First-principles data

[DFT-PBEsol] BaAgPS4 [I-4, no. 82] (remark: doubtful: it relaxed to a cell whose proportions differ from the given one's by over 8%): k at 193 nm = 1.344
[LAK] Cd2Si2PAs3 [Cm, no. 8], P1 configuration, 50% heteroatomic pairs (remark: doubtful: it includes the strain energy of another functional's geometry): total-energy difference E − E(ordered C2) = 103.4 meV atom⁻¹
[r²SCAN+rVV10] C16H48Ge4Ga2P2 [P-1]: ΔEf = -0.17 eV per atom
[GLLB-SC] V2MoO8 [Cmm2, no. 35]: effective mass of electrons = 1.13 m_e
[TM] ZrTiIr6 [Fm-3m, no. 225], ε_[001] = -0.8%, uniaxial: electronic density of states near the Fermi level (within about 0.2 eV) = 0.712 states/eV per atom, energy relative to the unstrained structure = 0.981 meV atom⁻¹, uniaxial stress (tension positive) = -2.376 GPa
[DFT-r2SCAN] MgFe2TaO6 [R3, no. 146] (remark: not the ground state): calculated density = 6.407 g/cm3, mean nearest-neighbour distance = 1.966 Å, lattice parameter along the a axis = 5.160 Å, c lattice constant = 13.92 Å, average distance from the Fe site to its 6 nearest neighbors = 2.095 Å
[DFT-PBEsol] Hf2Zr2N3 [R3m, no. 160], ε_[0001] = -1.6%, uniaxial: cell volume per atom = 13.1 A^3/atom
[r²SCAN+D3(BJ)] TiSe3 [Cmcm], +2.4% biaxial strain in the (010) plane: cell volume per atom = 22.7 A^3/atom